crystal & symmetry & case & method & remark & result \\
\hline
ordered Mg0.5Hg0.5I(11-20) surface & No. 166 & 12.3 Å film & r²SCAN+rVV10 & - & electron affinity χ 3.31 eV \\
CaCu2Zn3 & No. 191 & neutral vacant Cu site (VCu), 36-atom cell & r2SCAN meta-GGA & - & D(E) averaged from about 0.4 eV below to about 0.4 eV above E_F 0.429 states/eV per atom \\
Y5Sn3 & No. 140 & - & r2SCAN meta-GGA & - & a-axis length 12.01 Å; c lattice constant 6.252 Å; density 5.894 g cm⁻³; mean nearest-neighbor separation 3.152 Å; smallest interatomic separation 3.126 Å \\
Ni3Au & No. 139 & - & r2SCAN meta-GGA & - & total spin moment per cell 10.31 Bohr magnetons; largest single-site spin moment (m_max) 0.717 Bohr magnetons \\
ZnInGeAs3 & Cm & (010) surface, 6.1 Å film & SOGGA & - & theoretical energy gap 0.22 eV \\
LaRh2(10-10) surface & No. 194 & 9.3 Å film & GGA-PBEsol & - & D(E) averaged from about 0.2 eV below to about 0.2 eV above E_F 0.933 states/eV per atom \\
Rb2KTlI4 & P2/m & neutral I vacancy (next to 1 K, 3 Rb and 2 Tl), 32-atom cell & GGA-PBEsol & - & total spin moment per cell 1 Bohr magnetons; largest single-site spin moment (m_max) 0.136 Bohr magnetons \\
WIrCo2(001) surface & No. 63 & 8.3 Å film & MACE-MPA-0 (machine-learned potential) & - & surface energy γ 2.57 J/m² \\
Ca2Au4Ga3Sn & No. 21 & Zn dopant on an Au site (ZnAu) (site 3 of 3), 1 in 12 & r2SCAN meta-GGA & doubtful & substitutional energy 0.68 eV \\
OsRu2Pd4 & No. 12 & - & r²SCAN+SOC & - & D(E) averaged from about 0.4 eV below to about 0.4 eV above E_F 1.088 states/eV per atom \\
LaPtRhGe2 & - & (100) slab, about 8 Å thick (on the ordered crystal's own axes), with Ni for the outermost Pt & GGA-PBEsol & - & vacuum work function 3.99 eV \\
RuAgSn4 & No. 69 & neutral Ag-on-Sn antisite defect (AgSn) (site 1 of 2), 24-atom cell & HSE06 hybrid DFT & - & D(E) averaged from about 0.4 eV below to about 0.4 eV above E_F 0.358 states/eV per atom \\
Ti2NAs & No. 160 & neutral vacant As site (VAs), 28-atom cell & GGA-PBEsol & - & D(E) averaged from about 0.4 eV below to about 0.4 eV above E_F 0.450 states/eV per atom \\
Hf2ZrNi4Sb4 & I-42m & neutral Sb-on-Hf antisite, 33-atom cell, from the pure elements & MACE-MPA-0 (machine-learned potential) & - & formation energy 2.93 eV \\
CoPd6Zn & P4/mmm & neutral O interstitial, 32-atom cell & GGA-PBEsol & - & D(E) averaged from about 0.4 eV below to about 0.4 eV above E_F 1.100 states/eV per atom; spin polarization near E_F -34.92 %; largest single-site spin moment (m_max) 2.082 Bohr magnetons \\
RhAg3Zn4 & No. 123 & - & PET-MAD-S 1.6 (machine-learned potential) & - & Voigt–Reuss–Hill shear modulus 35.27 GPa; Young's modulus (Voigt–Reuss–Hill average) 94.87 GPa; elastic constant C11 131.0 GPa; elastic constant C12 88.88 GPa; elastic constant C13 94.10 GPa; elastic constant C33 107.3 GPa \\
dipalladium silicide & No. 189 & Al dopant on a Pd site (AlPd) (11-fold site), 2.78% Al & r2SCAN meta-GGA & - & D(E) averaged from about 0.4 eV below to about 0.4 eV above E_F 0.155 states/eV per atom \\
Ca5Ir3O12 & No. 189 & C dopant on an O site (CO) (4-fold site), 1 in 24 & DFT-LDA & - & D(E) averaged from about 0.4 eV below to about 0.4 eV above E_F 0.473 states/eV per atom \\
Os4Sb4TeS3 & P1 & - & r2SCAN meta-GGA & - & E_f -0.25 eV atom⁻¹ \\
vanadium disilicide & No. 139 & neutral H interstitial (H_i), 27-atom cell, V-rich & r2SCAN meta-GGA & - & formation energy 0.43 eV \\
Pu2RuOsB8 & No. 38 & - & PBEsol+SOC & not the ground state & net magnetization 0.64 Bohr magnetons per atom \\
As3Se4 & No. 166 & 2D slab, 2 layers & rev-vdW-DF2 & doubtful & cleaving energy 0.36 J/m² \\
CaInF6 & - & (001) slab, about 13 Å thick, with Cl for the outermost F & HSE06 hybrid DFT & - & theoretical energy gap 0.00 eV \\
AgCu3Al2 & No. 156 & - & PET-OMAD-S (machine-learned potential) & - & incompressibility 122 GPa \\
YLu2Au5 & No. 38 & - & r2SCAN meta-GGA & doubtful: the cell and its end members may not have kept one structure & energy relative to the composition-weighted average of Y3Au5 and Lu3Au5 in their P-62m forms 1.758 meV/atom \\
antiperovskite La3InO & Pm-3m & - & r²SCAN+SOC & - & D(E) averaged from about 0.4 eV below to about 0.4 eV above E_F 0.667 states/eV per atom \\
Mg4Cd4S4Te3Se & No. 139 & - & HSE06 hybrid DFT & doubtful: the cell and its end members may not have kept one structure & energy relative to the composition-weighted average of MgCdSSe and MgCdSTe in their P4/mmm forms 7.044 meV/atom \\
Mg4SnSb & No. 123 & - & HSE06 hybrid DFT & doubtful: it includes the strain energy of another functional's geometry & E_f -0.24 eV atom⁻¹ \\
Y3AsS2(11-20) surface & No. 164 & 3.9 Å film & r2SCAN meta-GGA & - & surface energy γ 1.19 J/m² \\
WC-type molybdenum mononitride & No. 187 & Na dopant on a Mo site (NaMo), 1 in 27 & HSE06 hybrid DFT & - & D(E) averaged from about 0.4 eV below to about 0.4 eV above E_F 0.403 states/eV per atom \\
BaLaBi(100) surface & No. 139 & 7.4 Å film & GGA-PBEsol & - & theoretical energy gap 0.00 eV \\
Sr2MgPd4Si3 & P-4m2 & neutral Mg-on-Si antisite (5-fold site), 40-atom cell & HSE06 hybrid DFT & - & D(E) averaged from about 0.4 eV below to about 0.4 eV above E_F 0.400 states/eV per atom \\